DFT results

| crystal | space group | system | theory | γ_surf [J m-2] |
|---|---|---|---|---|
| Y4O4S3 | Amm2 | (101) surface | r²SCAN | 1.0 |